First-principles data

HSE06 on r2SCAN geometries predicts that an O atom (neighbours Ga at 1.82 Å (which has 4 O), Ga at 1.88 Å (4 O), In at 2.28 Å (6 O); 2.59 Å from the defect) at an O vacancy (charge 0; the missing O was bonded to 2 In and 1 Ga; nearest metals In at 1.7 Å, In at 2.1 Å, Ga at 2.4 Å, Ga at 3.1 Å and Ga at 3.4 Å) in amorphous InGaZnO4 (cooled at 270 K/ps) (remark: such values missed their lab check; a learned potential made the glass; the structure isn't a minimum in HSE06) has a ¹⁷O quadrupolar coupling constant C_Q of 6.10 MHz and a quadrupole asymmetry parameter η of 0.51.